Within ωB97M-V//ωB97X-D3(BJ), gaseous [CuI]2 (name: copper monoiodide dimer) is found to have a Cu 4s share of the extra electron's orbital in the rearranged anion of 73 %, a I 5p share of the extra electron's orbital in the rearranged anion of 15 %, a share of the extra electron's orbital in the rearranged anion that lies outside the free atoms' occupied shells of 6 % and a root-mean-square radius of the extra electron's orbital in the rearranged anion of 2.3 Å.